Calculations on germanium-silicon bond oxidation by an aqueous etchant of H₂O₂ plus HF in the Ge(OH)₃-SiH₃ cluster used to model SiGe (3 additional explicit solvent waters, etchant standard state 1 mol/L, etchant pieces together from the start, non-lowest alternative, multistep oxidation) with r2SCAN-D4/SMD//B3LYP-D4 (remark: this method missed its lab check; rough, as a constrained structure stands in for a saddle; ωB97M-V's barriers for Ge and SiGe are far above those from measured etch rates) yield a Gibbs free energy barrier at 25 °C (largest rise from the reactants or any preceding minimum) of 38.4 kJ/mol. With r2SCAN, we obtain for a Zn atom (bonded to 4 O; 2.46 Å from the defect) at interstitial H (charge -1; as a hydroxyl; nearest metals Zn at 2.5 Å, Zn at 2.5 Å, In at 2.7 Å, Ga at 2.7 Å and Zn at 3.2 Å) in amorphous In-Ga-Zn oxide (In:Ga:Zn = 2:1:3) (remark: such values missed their lab check; a learned potential made the glass; it may ionize in a larger cell; metals trap two of the electrons, and in HSE06 such forms are almost never as stable as charge +1) a C_Q(⁶⁷Zn) of 19.1 MHz and an asymmetry η_Q of the quadrupole coupling tensor of 0.27. With HSE06, we obtain for a Si dopant on a Hf site paired with a Ga dopant on a Hf site (SiHf–GaHf) in ordered Hf₀.₅Zr₀.₅O₂ in Pc (polar orthorhombic phase, Hf and Zr in alternate (001) planes, charge 0, spin 1/2, about C1 symmetry, nucleus: Ga with 4 O at 1.89 to 1.96 Å, part of the defect, 2.89 Å from the atom with the most spin) (remark: a lower, rearranged state exists; the isotropic part lacks core polarization) a principal value of A(⁶⁹Ga) closest to zero of -5.79 MHz, an intermediate-magnitude principal value of the ⁶⁹Ga hyperfine tensor of -7.02 MHz and a ⁶⁹Ga A-tensor eigenvalue of largest magnitude of -7.17 MHz. Calculations on a Be dopant on a Si site paired with a B dopant on a C site (BeSi–BC) in 4H-SiC in P6₃mc (most stable geometry for each charge state) with r2SCAN (remark: not checked against measurements) yield a ΔV_rel (q = -1, E_F = E_V) of 4.1 Å^3, a relaxation volume for q = -1, E_F at the CBM of 3.8 Å^3, a linear strain dependence of the formation energy under in-plane biaxial tension on (001), defect charge -1, Fermi level pinned at the valence band edge of -43 meV/%, a lowest slope of formation energy vs. tensile strain among defect orientations, uniaxial stress along [100], charge -1, Fermi level at the valence band maximum of -65 meV/% and a strain coefficient of the formation energy (tension positive) for uniaxial loading along [100] with free lateral relaxation, most positive over orientations, charge -1, Fermi level at E_V of 6 meV/%. With PBEsol ΔSCF on r2SCAN+rVV10 geometries, we obtain for a surface Zr atom (bonded to 6 O, and to O and C of the adsorbate; 1.3 Å below the adsorbate-free surface's top heavy atom) beside intact adsorbed CO2 on hydroxylated (1̄11) face of monoclinic-phase ZrO₂ bearing 4.5 bridging OH groups per square nanometer (areal coverage of 0.75 per square nanometer) (remark: its lab check passed, but had no case like this; a bond of the surface opens; less sure for a transition metal in a compound) a Zr 3d5/2 binding energy shift relative to the substrate peak of 0.38 eV. Calculations on CH on S's site in free-standing monolayer 1T-ZrS2 with r2SCAN+rVV10 with spin–orbit coupling (remark: such values missed their lab check) yield a (2+/1+) charge transition level above the VBM of -0.62 eV, a (2+/1+) charge transition level below the CBM of 2.12 eV, a CTL (+2/+1) w.r.t. vacuum of -7.38 eV, a (1+/1-) charge transition level above the VBM of 0.53 eV, a (1+/1-) charge transition level below the CBM of 0.97 eV and a CTL (+1/-1) w.r.t. vacuum of -6.23 eV. Calculations on a vacancy on the O sublattice paired with a Na dopant on a Mg site (VO–NaMg) in Mg1 O1 (charge 0, spin 1/2, about C4v symmetry, nucleus: O with 5 Mg at 2.02 to 2.11 Å and 1 Na at 2.21 Å, 4.8 Å from the atom with the most spin, mean of 4 alike) with r2SCAN on HSE06 geometries yield a nuclear quadrupole coupling constant of ¹⁷O of 1.15 MHz and a site spin magnetisation (Voronoi-cell integration) of 0.012 electrons. Calculations on the reaction Si-O + H2S → Si-SH + H-O of one molecule with one Si-O bond in porous organosilicate glass (SiCOH) with two methyl groups to three Si (modelled as Si27C18O45H54) (lowest found in a search over such bonds) with rev-vdW-DF2 on r2SCAN+rVV10 geometries (remark: barely checked against measurements; the glass is a bond-switching model; probably about 0.2 eV too low, to judge by coupled cluster on molecules) yield an E(TS) − E(free molecule) − E(empty glass) of 1.34 eV. With HSE06, we obtain for a Cr dopant on an Al site (CrAl) in ordered Ga₀.₇₅Al₀.₂₅P in P4̄3m (chemically ordered alloy) (remark: less sure for a partly filled d or f shell; this method missed its lab check) a (1+/0) charge transition level above the VBM of 0.33 eV, a (1+/0) charge transition level below the CBM of 1.96 eV, a (0/1-) charge transition level above the VBM of 1.13 eV and a (0/1-) charge transition level below the CBM of 1.15 eV. With r2SCAN, we obtain for Al_Ru substitutional defect at the coincidence-site interface of RuAl(110) and TiN(111) with Ti termination of TiN (antisite on the most compressed Ru position, 1 antisite per 1.64 nm² of interface area, 13:21 surface unit-cell matching, 11.3° relative rotation, TiN strains 1.7% and -1.2%) (remark: not checked against measurements; an idealized interface, with no sites tried inside the TiN) an E_seg vs. substitutional solute in bulk RuAl (E_seg < 0: segregation favored) of 0.40 eV. With PBEsol ΔSCF on HSE06 geometries, we obtain for a Zn atom (bonded to 4 O at 1.91 to 2.05 Å; 1.7 Å from the defect's centre; 5.2 Å into the amorphous In3GaZn2O8 from the interface) at an O vacancy (charge +2; 5.2 Å into the amorphous In3GaZn2O8 from the interface) in a stack of a-Al₂O₃/a-In₃GaZn₂O₈ stack (remark: atoms' shifts narrowly missed their lab check; one small model of the interface; includes a wider rearrangement of the stack) a Zn 2p binding energy shift relative to the average inside the defect-free amorphous In₃GaZn₂O₈ of 0.61 eV, a ΔE_init(Zn 2p) relative to the mean binding energy inside defect-free a-In₃GaZn₂O₈ of 0.62 eV and a core-hole screening part of the zinc 2p XPS peak shift from the mean position inside the defect-free amorphous In₃GaZn₂O₈ layer of -0.01 eV. Calculations on a Ni dopant on a Li site (NiLi) in ferroelectric LiTaO₃ in R3c with DD-RSH-CAM (remark: less sure for a partly filled d or f shell; this method missed its lab check) yield a (3+/2+) charge transition level above the VBM of 1.01 eV, a (3+/2+) charge transition level below the CBM of 5.54 eV, a (2+/1+) charge transition level above the VBM of 1.61 eV and a (2+/1+) charge transition level below the CBM of 4.93 eV. Calculations on monoclinic HfO₂, space group P21/c, with Sc on 6.25% and V on 6.25% of cation sites (unstressed, disorder represented by a single Hf₂₈Sc₂V₂O₆₄ quasirandom cell) with HSE06 (remark: not checked against measurements) yield a min(a_pc, b_pc, c_pc) of 5.100 Å, a b_pc (a_pc ≤ b_pc ≤ c_pc) of 5.139 Å and a longest edge of the pseudocubic cell of 5.325 Å. Calculations on a Mn dopant on a Ga site paired with a Cd dopant on a Ga site (MnGa–CdGa) in Ga1 N1 (charge -1, spin 2, about Cs symmetry, nucleus: Ga with 4 N at 1.94 to 1.95 Å, 3.2 Å from the atom with the most spin, mean of 2 alike) with DD-PBE0 on HSE06 geometries (remark: the isotropic part lacks core polarization) yield an isotropic hf interaction constant a of ⁶⁹Ga of 14.0 MHz and an anisotropic part (A∥ − a_iso)/2 of the ⁶⁹Ga hyperfine interaction of 0.82 MHz. Calculations on Y on Al's site in Al4Sb3As in P-43m (an ordered alloy) with HSE06 yield a d_min(Y–As), q = 0 of 2.76 Å and an off-centre displacement of the Y atom at charge 0 of 0.23 Å. With rev-vdW-DF2, we obtain for HCOOH* dissociating to HCO* + OH* on Rh(211) carrying 1.7 preadsorbed (EtCp) per square nanometre (slab area 1.78 × 10⁻¹⁴ cm² per cell) (remark: this method missed its lab check on clean surfaces' barriers) an activation barrier relative to the adsorbed reactant of 0.58 eV and a reverse activation energy relative to the separately adsorbed products of 1.14 eV. With r2SCAN, we obtain for GaN (P63mc) with Cl on 6.25% of the N sites (2.7×10²¹ cm⁻³) (periodic array of neutral dopants, at the undoped r2SCAN lattice) (remark: not checked against measurements; the structure may be peculiar to so small a cell) an average linear lattice strain if the cell were allowed to relax of 1.627 %, a relative c-axis expansion expected on cell optimization of 2.045 %, a fractional change in lattice spacing normal to c if the supercell were relaxed of 1.419 %, a doping-induced linear strain coefficient β (ε = βN) of 5.93 Å^3 and a calculated change in E_g due only to the lattice strain from the dopants of -0.348 eV. Calculations on the aqueous cleavage of the Hf-O bond of Hf(OH)₃-OZr(OH)₃ (a cluster model of doped or mixed HfO₂) by H₃PO₄ (1 M etchant, 3 more waters treated explicitly, bond from the metal to the incoming group forms first) with ωB97M-V/SMD//B3LYP-D4 (remark: this method missed its lab check; includes the metal's uptake of water; the metal may hold too few waters; forms with a further bridge, which can be much lower, were left out) yield an electronic energy of the pre-reaction complex with respect to the separated reactants of -179.9 kJ/mol, an E_el(TS1, Hf-O formation) − E_el(separated reactants) of -172.6 kJ/mol, a ΔE_el of the Hf–O bond-breaking transition state TS3 vs. separated reactants of -183.3 kJ/mol and an electronic energy ΔE of the product complex referenced to the free reactants of -208.1 kJ/mol. Calculations on an O atom (bonded to 3 In and 1 Zn; 2.71 Å from the defect) at an O vacancy with one H 2.3 Å away (charge -1; as H on metal; the missing O was bonded to 1 In, 1 Ga and 1 Zn; the metals nearest to the vacant site are Ga at 1.6 Å, In at 1.8 Å, Zn at 2.6 Å, Zn at 2.9 Å and Ga at 3.4 Å) in amorphous indium gallium zinc oxide with an atomic ratio of In:Ga:Zn = 2:1:1 with HSE06 on r2SCAN geometries (remark: such values missed their lab check; a learned potential made the glass; metals trap two of the electrons, and in HSE06 such forms are almost never as stable as charge +1) yield a ¹⁷O quadrupole coupling constant (C_Q) of 1.18 MHz. With TASK on r2SCAN geometries, we obtain for wurtzite CdS (P63mc) with Br on 2.78% of the S sites (5.5×10²⁰ cm⁻³) (periodic array of neutral dopants, at the undoped r2SCAN+rVV10 lattice, no spin-orbit coupling) (remark: not checked against measurements) a band velocity renormalization v/v_undoped at the Fermi surface (corrected for Brillouin-zone folding) of 1, a Bloch character of the unfolded band at the Fermi energy of 98 %, a Br band character at E_F of 1.1 % and a projection of the pristine host band onto the atom the dopant replaces, at the Fermi surface of 1.3 %. Calculations on Ni on Si's site in Pd2Si in P-62m (the lowest of the inequivalent sites) with PBEsol on r2SCAN geometries (remark: not checked against measurements) yield a defect formation energy of dissolved Ni, chemical potentials fixed by bulk Ni and bulk Si of 2.55 eV. Calculations on the recoil ejection of MoCl2 from the surface of monolayer of MoS₂ with S replaced by Cl at 2.9 per nm² (kick along the outward normal to the entire MoCl₂ group with the ligands it shares with neighbours, 4 Mo–S and 4 Cl–Mo surface bonds, Mo 1.90 Å beneath the top atom, cell area 1.40 nm², 0 K) with r2SCAN molecular dynamics (remark: not checked against measurements) yield an est. post-escape outward K.E. of MoCl₂ (recoil energy 13.12 eV) of 0.59 eV and an est. post-escape outward K.E. of MoCl₂ (recoil energy 14.07 eV) of 1.69 eV. Calculations on an O atom (bonded to 4 In; 2.89 Å from the defect) at interstitial H (charge -1; as H on metal; nearest metals In at 1.8 Å, In at 2.0 Å, Ga at 2.9 Å, In at 3.1 Å and In at 3.3 Å) in amorphous oxide of In and Ga in the atomic ratio 3:1 with LAK on r2SCAN geometries (remark: such values missed their lab check; a learned potential made the glass; usually not the lowest form at this charge; the sign means little, as η is near 1) yield a ¹⁷O quadrupole coupling constant (C_Q) of 1.43 MHz. With B3LYP-D4/C-PCM, we obtain for the aqueous Si–O cleavage intermediate of Si(OH)₃-OSi(OH)₃ (cluster model for SiO₂) with HF as the attacking reagent (no further explicit waters, etchant at 1 mol/L, associative path; at this point: adduct) a r(Si–O_leaving) of 1.643 Å, a silicon–fluorine distance in the new bond of 1.673 Å and a new bond–leaving group bond angle of 96 degrees. Calculations on an O atom (bonded to 2 Si at 1.61 to 1.66 Å with an angle of 145°; 3.4 Å from the defect's centre; 0.5 Å into the amorphous SiO2 from the interface) at a Si dangling bond (backed by two Si and one Ge) (charge 0; spin moment 1 μB; 1.0 Å into the Si0.75Ge0.25 from the interface) in a stack of nitrided SiO2 on Si0.75Ge0.25(110) strained to Si with HSE06 (remark: one small model of the interface) yield an IAO partial charge on O in the ground state of -0.89 e. With r2SCAN, we obtain for an O atom (bonded to 1 In and 2 Ga at 1.84 to 2.16 Å) in amorphous In-Ga oxide (In:Ga = 1:5) (defect-free, quenched sample 5) (remark: such values missed their lab check; a learned potential made the glass) a ¹⁷O quadrupole coupling constant (C_Q) of 6.31 MHz and an asymmetry η_Q of the quadrupole coupling tensor of 0.43. Calculations on an O atom (neighbours Ga at 1.83 Å (which has 4 O), Ga at 1.87 Å (4 O), Ga at 1.91 Å (5 O); 3.2 Å from the defect) at an O vacancy (charge +2; the missing O was bonded to 3 Ga; nearest metals Ga at 1.8 Å, Ga at 2.1 Å, Ga at 2.4 Å, Ga at 2.8 Å and Ga at 3.3 Å) in a-Ga₂O₃ (broadening of 1 eV, energy axis shifted so the ZnO peak matches experiment) with r2SCAN with a full core hole (remark: not checked against measurements; a learned potential made the glass; the structure isn't a minimum in HSE06; includes a lasting rearrangement of the glass) yield an O K-edge XAS peak cross-section (1st of 2 peaks) of 1.23 Mb and an O K-edge absorption cross section at the 2nd of 2 peaks of 0.74 Mb. With RPBE, we obtain for a single Zr atom adsorbed at an A-type, square-microfaceted step of Os(0001) (remark: the same calculation in r2SCAN+rVV10 missed its lab check on barriers) an activation energy for adatom hopping on the upper terrace of 0.367 eV, a hopping activation energy along the base of the step of 0.692 eV, an E_hop for descent over the step (from the upper edge) of 0.647 eV, an Ehrlich–Schwoebel barrier for hopping (step-descent saddle energy minus terrace saddle energy) of 0.623 eV, an energy barrier for an adatom at the upper step edge to descend by exchange with a step-edge atom of 0.924 eV and an ES barrier for descent by exchange, E_saddle(step) − E_saddle(terrace) of 0.901 eV. Calculations on a three-N-backbonded Ga dangling bond plus SH near the interface between Si₃N₄ and the polar faces of GaN (0.6 Å inside GaN from interface 1, Si₃N₄/GaN on the (0001) Ga face) with HSE06 (remark: one site in one model; a metastable level; a lower structure may be missing; the passivant also bonds to other atoms; a nearby site is lower; a lower state of another sort isn't counted; its depth differs with its charge; this method missed its lab check) yield an E_t − E_v (+2/+1), GaN of 1.23 eV. Calculations on an O atom (neighbours Zn at 1.86 Å (which has 4 O), In at 2.04 Å (6 O), In at 2.05 Å (5 O)) in amorphous indium gallium zinc oxide with an atomic ratio of In:Ga:Zn = 4:2:3 (quenched sample no. 6, free of defects, convolved with a 1 eV broadening function, energies calibrated on the observed peak of ZnO) with r2SCAN with a full core hole (remark: such values missed their lab check; a learned potential made the glass) yield an onset energy of the oxygen K-edge NEXAFS spectrum at the 0.25 Mb level of 531.73 eV, an O K-edge XAS centroid (528–548 eV) of 538.32 eV, an O K-edge XAS peak position (1st of 4 peaks) of 533.9 eV, an O K-edge photoabsorption peak location (no. 2 of 4) of 536.0 eV, a hν at O K-edge XAS peak 3 of 4 of 538.2 eV and an energy of the 4th of 4 peaks in the oxygen K-edge X-ray absorption spectrum of 542.0 eV. Calculations on a Ta adatom on Ir(110) with PBEsol yield an adatom–surface-atom exchange energy of -0.465 eV. Calculations on the gas-phase oxidative addition of GeH₄ to Ru(CO)₃ to form RuH(GeH₃)(CO)₃ with CCSD(T)//ωB97X-D3(BJ) (remark: the same calculation in ωB97M-V missed its lab check on activation energies; its basis overbinds saddles with such heavy atoms, so the barrier is probably too low) yield a ΔH_TS (298 K, singlet, step 2 of 2, vs. separated reactants) of -135.5 kJ/mol.